Q: What does MACE-MPA-0 (machine-learned potential) give for BaLaHf2O6 (P4/mmm, #123)?
A: The K0 is 162 GPa.

Task: estimate the PBEsol+SOC result for β″-MgAl3 (same cell size and shape as MgGa3).
Answer: electronic density of states near the Fermi level (within about 0.2 eV) 0.349 states/eV per atom